DFT results

Cr5Ir in P4/mmm
functional: SCAN+rVV10
remark: doubtful
average DOS within approximately ±0.4 eV of the Fermi level: 0.588 states/eV per atom
near-E_F spin polarization: 48.16 %
highest spin moment of any atom: 2.066 Bohr magnetons

Ni3PdRu2GeSi2 in Amm2
functional: DFT-PBEsol
average DOS within approximately ±0.4 eV of the Fermi level: 0.588 states/eV per atom
ΔE_mix vs. P-62m Pd3Ni3GeSi2 and P-62m Ru3Ni3GeSi2: 22.55 meV per atom

CuNi2Co4 in P3m1
functional: DFT (LDA)
average DOS within approximately ±0.4 eV of the Fermi level: 1.130 states/eV per atom
near-E_F spin polarization: -43.78 %
highest spin moment of any atom: 1.570 Bohr magnetons

Ni3Pt3Ge4 in Amm2, neutral v_Ge (next to 4 Ni and 4 Pt), supercell size: 30 atoms
functional: r2SCAN+rVV10
average DOS within approximately ±0.4 eV of the Fermi level: 0.428 states/eV per atom